DFT results

Q: What does transition-state theory on optB88-vdW//r2SCAN+rVV10 (no better than guessing on published processes) give for the initial uptake of (cyclopentadienyl)tris(dimethylamido)hafnium after the inhibitor acetylacetone (enol) (100 Pa; a full layer wherever it stays) on bare Cu(111) surface relative to amorphous HfO<sub>2</sub> with 6.7 OH nm⁻² (precursor at 10 Pa) (remark: r2SCAN+rVV10 missed its lab check on sticking probabilities; first steps on ideal surfaces, not a film's selectivity; one patch of a glass that a learned potential made; this approach missed its lab check on selectivity; uptake on Cu(111) is rough; uptake on HfO2 is rough)?
A: The log10(R_Cu(111)/R_HfO<sub>2</sub>) for uptake at 150 °C is 25.3, the log10(R_Cu(111)/R_HfO<sub>2</sub>) for uptake at 250 °C is 21.9 and the log10(R_Cu(111)/R_HfO<sub>2</sub>) for uptake at 350 °C is 19.2.